First-principles data

Crystal, Symmetry, System, Functional, Surface energy γ [J m-2]
monoclinic Ta₂Al₃, "C2/m, #12", (100) slab, r2SCAN meta-GGA, 2.03
trigonal SrZn₂As₂, "P-3m1, #164", (0001) slab, r2SCAN meta-GGA, 0.51